When Na₂LiBi₃ZrS₈ in C2/m, monoclinic is calculated with DFT-r2SCAN, the average electron effective mass is 0.45 mₑ. We ran r2SCAN+rVV10 on CrMo2C2 in R-3m and found that its density of states within about 0.2 eV of the Fermi energy is 0.493 states/eV per atom, its spin polarisation near the Fermi level is -6.95 % and its max. atomic spin moment ms is 2.093 μ_B.